An O atom (bonded to 3 In and 1 Zn; 3.94 Å from the defect) at interstitial H (charge +1; as a hydroxyl; nearest metals Zn at 2.5 Å, Zn at 2.5 Å, In at 2.8 Å, In at 2.9 Å and In at 3.1 Å) in amorphous indium zinc oxide with an atomic In:Zn ratio of 1:1 was studied in r2SCAN (remark: not checked against measurements; a learned potential made the glass; without the cell's charged background, about 0.2 eV higher per unit of positive charge; with the core hole its sign may differ), where its O 1s binding energy shift in the initial-state approximation, relative to the O mean in the pristine film equals -0.41 eV and its ΔEB(O 1s, initial state) with respect to the same site in the defect-free cell equals 0.08 eV.
Within PBE0-D3(BJ)//ωB97X-D3(BJ), the gas-phase ligand exchange MoH2Cp2 + Al(C2H5)3 → MoH(C2H5)Cp2 + AlH(C2H5)2 (remark: not checked against measurements) is found to have a ΔH‡ (298 K, singlet path, vs. separated reactants) of 134.4 kJ/mol.